| compound | method | distance to the nearest Se atom (at its lowest site) [Å] | height above the clean surface's outermost atom (at its lowest site) [Å] | Bader charge (at its lowest site) [e] | magnitude of its Hirshfeld spin moment (at its lowest site) [μB] |
|---|---|---|---|---|---|
| lone iridium adatom on monolayer MoSe2 | r2SCAN+rVV10 | 2.33 | 1.14 | -0.07 | 0.56 |